Within r2SCAN+rVV10, perovskite BaZrO3 with 1 Sc for Zr and 1 interstitial H in 8 formula units (lowest arrangement found, stress-free, space group Pm, pseudocubic axes a ≤ b ≤ c) (remark: this method missed its lab check) is found to have a soft-mode wavenumber along a of 116 cm^-1, a soft-mode wavenumber along b of 108 cm^-1, a polar soft-mode frequency ω_SM along c of 123 cm^-1, a soft-mode dielectric strength normalised to the sum over all polar phonons (E ∥ a) of 0.29, a fraction of the b-axis ionic permittivity due to the soft mode of 0.36 and a proportion of the ionic dielectric response along c arising from the soft phonon of 0.12.